Task: estimate the rev-vdW-DF2 result for a 2-atom Sn cluster on the bare, p(2×2)-reconstructed Si(100) surface with buckled dimers (lowest form found, unreacted with the surface) (remark: the same calculation in r2SCAN+rVV10 missed its lab check; the program warned about an electronic state).
Answer: average binding energy per atom of the supported cluster, free-atom reference (positive = bound) 3.53 eV

Q: What does HSE06 on r2SCAN geometries give for a Ga atom (neighbours O at 1.82, 1.86 and 1.88 Å; nearest metal In at 2.97 Å; 3.99 Å from the defect) with the most spin in its sphere at an O vacancy (charge +1; the missing O was bonded to 1 Ga and 2 Zn; nearest metals Ga at 1.8 Å, Zn at 1.9 Å, Zn at 2.2 Å, Zn at 3.2 Å and Zn at 3.5 Å) in InGaZnO4 (amorphous, low density, 5.53 g/cm³) (remark: not checked against measurements; a learned potential made the glass; this method's Ga and In couplings were 30 to 70% too small in two measured radicals; the isotropic part lacks core polarization; this form is never the stable one in HSE06)?
A: The A_iso(⁶⁹Ga) is 1679 MHz, the principal ⁶⁹Ga hyperfine coupling constant of smallest magnitude is 1615 MHz, the ⁶⁹Ga HFC tensor principal value of intermediate magnitude is 1620 MHz and the principal value of A(⁶⁹Ga) with the largest magnitude is 1803 MHz.

Q: What does r²SCAN give for a hydroxyl's H at interstitial H (charge -1; with two electrons trapped on metals) in amorphous In-Ga-Zn-O (In:Ga:Zn = 3:2:1) (remark: such values missed their lab check, which had only other elements; a learned potential made the glass; some sites may ionize in a larger cell; some sites include a lasting rearrangement of the glass; most sites are probably less stable than at charge +1)?
A: The avg. absolute ²H QCC (C_Q, 8 sites) is 0.239 MHz, the lowest absolute value of C_Q(²H) across 8 sites is 0.139 MHz, the unsigned quadrupolar coupling C_Q of the ²H nucleus, greatest value among 8 sites is 0.278 MHz and the 1σ spread in the magnitude of C_Q(²H) across 8 sites is 0.049 MHz.

Q: What does r2SCAN + Boltzmann transport with a constant mean free path give for LuPd2Si2 (I4/mmm) (r2SCAN structure) (remark: this method missed its lab check; the bands' parts of the mean Hall coefficient nearly cancel, so unequal scattering could change even its sign)?
A: The apparent carrier concentration from the magnitude of the mean Hall coefficient at 295 K is 10.5 ×10²² cm⁻³ and the ratio of Hall mobility to mean free path (in nm) at 295 K is 0.542 cm²/Vs.

Q: What does rev-vdW-DF2 give for the reaction ZnCl* → Zn* + Cl* on Mo(110)?
A: The TS Zn···Cl distance (bond cleavage) is 2.83 Å, the imaginary frequency of the transition state (magnitude, rigid slab) is 81 cm⁻¹, the net atomic Bader charges summed over the adsorbate in the transition state is -0.52 e and the change in forward activation energy on including zero-point energy is -0.01 eV.

Q: What does rev-vdW-DF2 give for the reaction Ni(EtCp)2* → Ni(cyclo[C(CHCH3)CHCHCHCH])(EtCp)* + H* on Ni-terminated δ-Ni2Si(100) (axes b < a < c) precovered with 22.9 Ni per nm² (1.57 nm² cell)?
A: The TS C···H distance (bond cleavage) is 1.51 Å, the imaginary frequency of the transition state (magnitude, rigid slab) is 845 cm⁻¹, the net atomic Bader charges summed over the adsorbate in the transition state is -0.17 e and the change in forward activation energy on including zero-point energy is -0.17 eV.

Task: estimate the RPBE result for Cu/Rh(111) (single adatom, 1.5% biaxial tensile strain) (remark: the same calculation in r2SCAN+rVV10 missed its lab check on metal adatoms).
Answer: atomic adsorption energy with respect to the isolated atom (negative means binding) -2.596 eV

Task: estimate the r2SCAN+rVV10//rev-vdW-DF2 result for the elementary step CH3C(C)CHC(CH3)CHO* + O* → CH3C(C)CC(CH3)CHO* + OH* on Ru(10-11) (remark: the same calculation in rev-vdW-DF2 missed its lab check).
Answer: energy barrier measured from the isolated adsorbed reactants 2.06 eV

Task: estimate the DFT-LDA result for non-polar orthorhombic (Pbcn) HfO2 (clamped to the polar phase's (001) plane at +1% biaxial strain, in its own lowest orientation) (remark: not checked against measurements).
Answer: energy difference from the polar Pca2_1 film, E − E_film(Pca2_1) 154.4 meV per formula unit

Task: estimate the GGA-PBEsol result for the band of the bend of OH bonded to Si (mixed with the motion of the slab's own bonds; the higher in wavenumber of 2 such; 2 modes per cell) at the reacting site before the step O-H* + SiMe3Cl → O-SiMe2Cl* + CH4 on α-cristobalite SiO2(101) with 4.9 single silanols per nm² (1.6 nm² cell) (remark: such values missed their lab check in r2SCAN+rVV10).
Answer: mean harmonic wavenumber weighted by IR intensity 991 cm⁻¹

Task: estimate the GGA-PBEsol result for the bcc W(110)/CsCl-type NiAl(110) interface (listed from the bottom up, matched at 6:4 surface cells, strained by up to 2.2%, each crystal's close-packed rows turned from the last one's by 16°) (remark: the same calculation in r2SCAN missed its lab check; an idealized interface).
Answer: W/NiAl work of adhesion, W lower and NiAl upper 4.16 J m⁻²

Q: What does r2SCAN with HSE06 band edges give for the zinc interstitial (Zn(i)) in 4H-SiC (remark: a lower state may be missing; such peaks were too low in GaN)?
A: The PL peak position for radiative hole capture by the 0 charge state is 1.57 eV.

Task: estimate the detailed balance with unit sticking on rev-vdW-DF2 result for SiHCl3 adsorbed on Mo/Si-terminated tetragonal MoSi2(110) (remark: this method missed its lab check on binding energies).
Answer: log10 k_des(200 °C) in s⁻¹ -2.5, log10 k_des(300 °C) in s⁻¹ 0.8 and log10 k_des(400 °C) in s⁻¹ 3.0

Q: What does r²SCAN give for an In atom (with a share of the trapped electrons; neighbours O at 2.19, 2.24, 2.27, 2.29 and 2.40 Å; nearest metal In at 2.99 Å; 2.01 Å from the defect) at an O vacancy (charge 0; the missing O was bonded to 4 In; nearest metals In at 1.8 Å, In at 2.0 Å, In at 2.8 Å, In at 2.8 Å and In at 3.7 Å) in amorphous In-Zn oxide (In:Zn = 5:1) (remark: a learned potential made the glass; the structure isn't a minimum in HSE06; it may ionize in a larger cell; includes a lasting rearrangement of the glass)?
A: The number of s electrons gained within the atom's sphere on introducing the defect is 0.10.

Task: estimate the scalar-relativistic r2SCAN result for an isolated pair of neutral N and Y atoms (lowest electronic state found).
Answer: energy of the next electron configuration found above the lowest at 0.3 Å separation 0.45 eV, energy of the next electron configuration found above the lowest at 0.35 Å separation 0.25 eV, energy of the next electron configuration found above the lowest at 0.45 Å separation 0.97 eV, energy of the next electron configuration found above the lowest at 0.5 Å separation 0.89 eV, energy of the next electron configuration found above the lowest at 0.6 Å separation 0.97 eV and energy of the next electron configuration found above the lowest at 0.7 Å separation 0.55 eV

Q: What does HSE give for (Be, Zr)-codoped w-AlN with Be on 12.5% and Zr on 12.5% of cation sites (stress-free, one quasi-random Al36Be6Zr6N48 cell) (remark: linear only in small fields)?
A: The ε⊥^S (static, E ⊥ c) is 9.67 and the ε∥(0) for E ∥ c at fixed strain is 15.93.